Calculated properties

r2SCAN ΔSCF on r2SCAN+rVV10 geometries run on hydroxylated monoclinic HfO2(001), with 7.6 bridging OH per nm², Hf atom (in C6H17HfN2O; bonded to 2 N and O, and to 3 O of the surface) of the adsorbed product of the step O-Hf(NEtMe)3* + H2O → O-Hf(NEtMe)2(OH)* + HNEtMe (earlier: Hf(NEtMe)4 binds at O-H and loses NEtMe as HNEtMe), coverage 0.95 per nm² (remark: its lab check passed, but had no case like this; the product may have lower forms; less sure for a transition metal in a compound) finished: Hf 4f7/2 BE shift from the substrate signal = -0.57 eV, initial-state contribution to the Hf 4f7/2 core-level shift relative to the substrate peak = -0.68 eV, relaxation contribution to the Hf 4f7/2 chemical shift with respect to the substrate peak = 0.11 eV